First-principles data

ScAg₃As₂O₈ (C2/m) | TASK (remark: doubtful) | directional harmonic mean hole mass ⟨1/m_h*⟩⁻¹: 4.369 m_e
MgGe₂Zn₂O₅ (R3m) | r2SCAN | directional harmonic mean hole mass ⟨1/m_h*⟩⁻¹: 0.738 m_e
Ca₂AlTaO₆ (R-3) | r2SCAN (remark: doubtful) | directional harmonic mean hole mass ⟨1/m_h*⟩⁻¹: 2.854 m_e
ScTiNO₂ (I2₁2₁2₁) | r2SCAN+D3(BJ) | directional harmonic mean hole mass ⟨1/m_h*⟩⁻¹: 0.868 m_e
AgScS₂ (P3m1) | PBEsol | directional harmonic mean hole mass ⟨1/m_h*⟩⁻¹: 0.433 m_e | arithmetic mean of the Voigt and Reuss shear moduli: 20.66 GPa | Young's modulus E in the Hill approximation: 57.07 GPa | elastic constant C11: 114.1 GPa | elastic constant C12: 54.36 GPa
VOCl₂Br (C2/m) | r2SCAN (remark: doubtful) | directional harmonic mean hole mass ⟨1/m_h*⟩⁻¹: 1.309 m_e
CaMgCd2O4 (Cmmm) | r2SCAN (remark: doubtful) | directional harmonic mean hole mass ⟨1/m_h*⟩⁻¹: 0.726 m_e
ZrNbO₄F (P222₁) | r2SCAN | directional harmonic mean hole mass ⟨1/m_h*⟩⁻¹: 1.889 m_e
Cs3TeO4F (P-43m) | PBEsol (remark: doubtful) | directional harmonic mean hole mass ⟨1/m_h*⟩⁻¹: 2.445 m_e
NaAgCdSiTe₄ (I-4) | HISS (remark: doubtful) | directional harmonic mean hole mass ⟨1/m_h*⟩⁻¹: 0.512 m_e
LaYSc2Ge2O10 (C2) | LDA | directional harmonic mean hole mass ⟨1/m_h*⟩⁻¹: 1.057 m_e
B₂AlInPAs₃ (Cm) | HSE06 | directional harmonic mean hole mass ⟨1/m_h*⟩⁻¹: 0.258 m_e | mixing enthalpy with respect to Cm B₂Al₂PAs₃ and Cm B₂In₂PAs₃: 3.935 meV/atom